ωB97M-V/SMD//B3LYP-D4 gives the aqueous cleavage of the Si-N bond of SiF2-NH in the ring SiF2NH(SiH2NH)2 (a cluster model of silicon nitride) by HF2⁻ (3 further explicit waters, etchant at 1 mol/L, an alternative to the lowest path found, associative path) (remark: this method missed its lab check; ωB97M-V's Si-N barriers are far below those from measured etch rates) a Gibbs energy barrier at 25 °C (largest rise from the reactants or any minimum reached first) of 60.9 kJ/mol. rev-vdW-DF2//r2SCAN+rVV10 gives the reaction MoO2Br2 → MoO2Br* + Br* on hydroxylated monoclinic ZrO₂(-111) with 4.5 bridging OH nm⁻² (A = 1.33 nm² per cell) (remark: not checked against measurements) a reaction energy (from the separated reactants to the adsorbed products) of -2.15 eV.